Calculated properties

w-GaN:Sc with Sc at 41.7% of cation sites (single-domain (0001) epitaxial film, +2% biaxial strain, alloy modeled by one Ga28Sc20N48 SQS) was studied in DFT (r2SCAN) (remark: not checked against measurements), where its elastic constant C11 equals 258 GPa, its elastic constant C12 equals 128 GPa, its elastic constant C13 equals 119 GPa, its elastic constant C33 equals 157 GPa and its elastic constant C44 equals 88 GPa.